Simulation summary

r2SCAN meta-GGA predicts that Mg7Ge2Bi2 (P-4m2) has a mean sound velocity (Debye average) of 2.88 km/s, a maximum speed of sound in any direction of 4.51 km/s, a speed of the slowest acoustic mode in its slowest direction of 2.42 km/s, a Zac (polycrystalline) of 18.9 MRayl and a Cahill minimum thermal conductivity κ_min at 300 K of 0.58 W m⁻¹ K⁻¹. r²SCAN+U gives CuMg5O6 (C2) a mean sound velocity (Debye average) of 5.63 km/s, a maximum speed of sound in any direction of 9.39 km/s, a speed of the slowest acoustic mode in its slowest direction of 4.21 km/s, a Zac (polycrystalline) of 36.0 MRayl and a Cahill minimum thermal conductivity κ_min at 300 K of 1.63 W m⁻¹ K⁻¹. r2SCAN meta-GGA predicts that C10 Cs6 K4 Pd3 Pt2 (Cm, no. 8) has a mean sound velocity (Debye average) of 1.52 km/s, a maximum speed of sound in any direction of 7.41 km/s, a speed of the slowest acoustic mode in its slowest direction of 0.87 km/s, a Zac (polycrystalline) of 15.1 MRayl and a Cahill minimum thermal conductivity κ_min at 300 K of 0.42 W m⁻¹ K⁻¹. r²SCAN+rVV10 gives ordered W0.5Mo0.5TeS (Pmc21, no. 26) a mean sound velocity (Debye average) of 2.27 km/s, a maximum speed of sound in any direction of 4.87 km/s, a speed of the slowest acoustic mode in its slowest direction of 1.57 km/s, a Zac (polycrystalline) of 28.3 MRayl and a Cahill minimum thermal conductivity κ_min at 300 K of 0.56 W m⁻¹ K⁻¹. r2SCAN meta-GGA predicts that O3 Sc1 Y1 (P63cm, no. 185) has a mean sound velocity (Debye average) of 4.57 km/s, a maximum speed of sound in any direction of 7.87 km/s, a speed of the slowest acoustic mode in its slowest direction of 3.73 km/s, a Zac (polycrystalline) of 34.5 MRayl and a Cahill minimum thermal conductivity κ_min at 300 K of 1.24 W m⁻¹ K⁻¹. r²SCAN+U gives Nb1 O20 P4 V3 (I4, no. 79) a mean sound velocity (Debye average) of 3.62 km/s, a maximum speed of sound in any direction of 7.42 km/s, a speed of the slowest acoustic mode in its slowest direction of 2.60 km/s, a Zac (polycrystalline) of 19.3 MRayl and a Cahill minimum thermal conductivity κ_min at 300 K of 1.17 W m⁻¹ K⁻¹. r2SCAN meta-GGA gives Cr1 Lu2 O12 Th3 (Cmmm, no. 65) a mean sound velocity (Debye average) of 2.83 km/s, a maximum speed of sound in any direction of 6.01 km/s, a speed of the slowest acoustic mode in its slowest direction of 1.91 km/s, a Zac (polycrystalline) of 46.4 MRayl and a Cahill minimum thermal conductivity κ_min at 300 K of 0.91 W m⁻¹ K⁻¹. r2SCAN meta-GGA gives Ag4 Cd1 P12 (P21/c, no. 14) a mean sound velocity (Debye average) of 2.77 km/s, a maximum speed of sound in any direction of 5.52 km/s, a speed of the slowest acoustic mode in its slowest direction of 1.79 km/s, a Zac (polycrystalline) of 22.3 MRayl and a Cahill minimum thermal conductivity κ_min at 300 K of 0.70 W m⁻¹ K⁻¹. r2SCAN meta-GGA predicts that zircon-type HfSiO4 has a mean sound velocity (Debye average) of 4.47 km/s, a maximum speed of sound in any direction of 8.49 km/s, a speed of the slowest acoustic mode in its slowest direction of 2.78 km/s, a Zac (polycrystalline) of 52.0 MRayl and a Cahill minimum thermal conductivity κ_min at 300 K of 1.37 W m⁻¹ K⁻¹. r2SCAN meta-GGA gives Al1 As2 K1 Mg1 (P2/m, no. 10) a mean sound velocity (Debye average) of 3.21 km/s, a maximum speed of sound in any direction of 5.55 km/s, a speed of the slowest acoustic mode in its slowest direction of 2.53 km/s, a Zac (polycrystalline) of 15.4 MRayl and a Cahill minimum thermal conductivity κ_min at 300 K of 0.65 W m⁻¹ K⁻¹. r²SCAN+U predicts that O2 W1 (Fm-3m, no. 225) has a mean sound velocity (Debye average) of 4.43 km/s, a maximum speed of sound in any direction of 7.34 km/s, a speed of the slowest acoustic mode in its slowest direction of 3.67 km/s, a Zac (polycrystalline) of 81.1 MRayl and a Cahill minimum thermal conductivity κ_min at 300 K of 1.40 W m⁻¹ K⁻¹. r²SCAN+U predicts that Bi2 Mn1 O4 (P21/c, no. 14) has a mean sound velocity (Debye average) of 1.66 km/s, a maximum speed of sound in any direction of 3.89 km/s, a speed of the slowest acoustic mode in its slowest direction of 0.84 km/s, a Zac (polycrystalline) of 21.9 MRayl and a Cahill minimum thermal conductivity κ_min at 300 K of 0.50 W m⁻¹ K⁻¹. r2SCAN meta-GGA predicts that Be5 Hg1 I12 (C2, no. 5) has a mean sound velocity (Debye average) of 1.18 km/s, a maximum speed of sound in any direction of 2.45 km/s, a speed of the slowest acoustic mode in its slowest direction of 0.72 km/s, a Zac (polycrystalline) of 8.0 MRayl and a Cahill minimum thermal conductivity κ_min at 300 K of 0.20 W m⁻¹ K⁻¹.